Computed values

r2SCAN gives Co₃Ge₇ (space group Im3̄m, no. 229) a Co 3d PDOS at E_F (states/eV/Co atom) of 0.20, a Ge 4s PDOS at E_F (states/eV/Ge atom) of 0.033 and a Ge 4p PDOS at E_F (states/eV/Ge atom) of 0.12. r2SCAN gives Ca₂ZnSi₃ (space group Imm2, no. 44) a Si–Si nearest-neighbor distance of 2.32 Å, a shortest Zn–Si bond length of 2.38 Å, a shortest Ca–Zn bond length of 3.13 Å and a shortest Ca–Si bond length of 3.14 Å. r2SCAN gives Fe3Al4 (space group I4/mmm) a K_0 of 140 GPa. r2SCAN gives Ta₆Mn₅Fe (space group Immm, no. 71) a highest spin moment in any atom-centred sphere of 1.32 μB.